SnV2WO8 (Cmmm, orthorhombic) | r2SCAN+U | net moment: 0.0 μB/atom
Sr2Mn2O5 (Pbam, orthorhombic) | r2SCAN+U | net moment: 0.0 μB/atom
Ba2CoSbO6 (I4/mmm, tetragonal) | r2SCAN+U | net moment: 0.0 μB/atom
chromium diarsenide (C2/m, monoclinic) | r2SCAN | net moment: 0.0 μB/atom
europium(II) hydride (Pnma, orthorhombic) | r2SCAN | net moment: 2.3 μB/atom
B2 FeCo | r2SCAN | net moment: 2.4 μB/atom; vs measured: saturation moment per atom = 2.5 μB (0 K)
BaCo3O6 (C2/m, monoclinic) | r2SCAN+U | net moment: 0.0 μB/atom
Ba2ScRuO6 (Fm-3m, cubic) | r2SCAN | net moment: 0.0 μB/atom
Sr4FePtO8 (Cmmm, orthorhombic) | r2SCAN+U | net moment: 0.4 μB/atom
rubidium hexafluorouranate(IV) (Cmcm, orthorhombic) | r2SCAN+U | net moment: 0.2 μB/atom
Fe2O2(TeO3) (P21/c, monoclinic) | r2SCAN+U | net moment: 0.0 μB/atom
rock-salt chromium nitride (Fm-3m, cubic) | r2SCAN | net moment: 0.0 μB/atom